Computed values

[HISS] an O vacancy with added 2 H near the interface of SiO2 on GaN(1-100), 0.7 Å into the amorphous SiO2 from interface 1 (remark: one site in one model; a metastable level in HSE06; the same calculation in HSE06 missed its lab check): ε(+1/0) − E_VBM, GaN = 1.98 eV
[TASK] (V_N + H) near the interface of polar-oriented GaN with overlying Si3N4, interface 1, GaN (0001) (Ga face)/amorphous Si3N4, d = 1.5 Å into the Si3N4 (remark: one site in one model; the glass itself may hold the carrier; the passivant doesn't stay bonded at the defect; the defect moves or rebonds away from this site; the same calculation in HSE06 missed its lab check): ε(+2/0) − E_VBM, GaN = 0.99 eV
[HISS] N_O near the Al2O3/GaN(0001) interface, a-Al2O3 on Ga-face GaN(0001), interface 1, 1.1 Å into the a-Al2O3, 2 Al + 1 Ga neighbours (remark: one site in one model; includes a wider rearrangement of the stack; its depth differs with its charge; the same calculation in HSE06 missed its lab check): ε(+2/0) − E_VBM, GaN = 0.62 eV
[HISS] interstitial H near the HfO2/GaN(0001) interface, 0.1 Å inside GaN from interface 2, where its N face (000-1) meets HfO2, charge +1 geometry bonded to 1 N, charge -1 geometry bonded to 3 Hf (remark: one site in one model; a metastable level in HSE06; includes a wider rearrangement of the stack; the H stays a proton, with its electrons on the stack's own atoms; not converged with the cell's size; the same calculation in HSE06 missed its lab check): ε(0/-1) − E_VBM, GaN = 1.15 eV